Q: What does HSE06 give for a (010) film of Cs2HOCl (about 9 Å thick (on the ordered crystal's own axes))?
A: The calculated band gap is 4.65 eV.

Task: estimate the HISS result for a (110) slab of Ag4LaBa3 (space group P4/mmm, No. 123) (11.1 Å film).
Answer: calculated band gap 0.00 eV

Task: estimate the HSE06 result for Heusler GaNi2Hf.
Answer: calculated band gap 0.00 eV

Q: What does MS-PBEl give for a (100) slab of CrV5 (space group Cmmm, No. 65) (10.4 Å film)?
A: The calculated band gap is 0.00 eV.

Q: What does r2SCAN give for a (0001) slab of rhombohedral neodymium oxyfluoride (13.0 Å film) (remark: doubtful: the cell isn't fully relaxed)?
A: The calculated band gap is 1.78 eV.

Q: What does PBEsol give for a (110) slab of Zn4Ba3Ge2 (space group C2/m, No. 12) (12.4 Å film)?
A: The calculated band gap is 0.00 eV.

Q: What does HSE12+SOC give for a (010) film of Mg3Ga2Al (about 7 Å thick ({001} on the underlying tetragonal axes), with Ag for the outermost Mg)?
A: The calculated band gap is 0.00 eV.

Q: What does HSE06 give for a (110) slab of Ru2MoHf3 (space group P4/mmm, No. 123) (9.1 Å film)?
A: The calculated band gap is 0.00 eV.

Q: What does HSE06 give for a (101) slab of W2Ca3N6 (space group I4/mmm, No. 139) (11.4 Å film)?
A: The calculated band gap is 1.29 eV.

Task: estimate the PBEsol result for a (100) slab of AlZn4Cu4 (space group I4/mmm, No. 139) (7.8 Å film).
Answer: calculated band gap 0.00 eV

Q: What does HSE06 give for Cd5ZnS5Se (space group P2, No. 3)?
A: The calculated band gap is 2.08 eV.

Q: What does r2SCAN give for a (11-20) slab of AlYCO (space group R-3m, No. 166) (3.4 Å film)?
A: The calculated band gap is 1.43 eV.

Q: What does r2SCAN give for TiIr8 (space group I4/mmm)?
A: The calculated band gap is 0.00 eV.

Task: estimate the PBEsol result for SnIn2SrO6 (space group R-3, No. 148).
Answer: calculated band gap 2.36 eV

Task: estimate the PBEsol result for La4AuZn2Al (space group C2/m).
Answer: calculated band gap 0.00 eV

Q: What does HSE06 give for a (110) film of Al3Cu4W (about 8 Å thick, with Pt for the outermost Al)?
A: The calculated band gap is 0.00 eV.

Task: estimate the HSE06 result for NbHf5C3 (space group P31m, No. 157).
Answer: calculated band gap 0.00 eV

Task: estimate the HSE06 result for a (10-10) slab of MnTiBa2Se6 (space group P-3m1, No. 164) (6.0 Å film) (remark: not the ground state).
Answer: calculated band gap 0.00 eV

Task: estimate the r²SCAN+SOC result for TiMo8 (space group I4/mmm).
Answer: calculated band gap 0.00 eV

Task: estimate the PBEsol result for a (101) slab of Ga4Ti2Sc (space group I4/mmm, No. 139) (16.6 Å film).
Answer: calculated band gap 0.00 eV

Task: estimate the r2SCAN result for ordered Hf0.4Zr0.4Ti0.2Se2 (space group Cm, No. 8).
Answer: calculated band gap 0.36 eV

Task: estimate the HSE06 result for the (100) surface of BaPd2P4 (space group I4/mmm) (13.6 Å film).
Answer: calculated band gap 0.00 eV

Task: estimate the PBEsol result for a (001) slab of YLaGe3 (space group Cmcm, No. 63) (6.0 Å film).
Answer: calculated band gap 0.00 eV

Task: estimate the r2SCAN result for ordered Cs0.5Rb0.5S (space group Imm2, No. 44).
Answer: calculated band gap 2.08 eV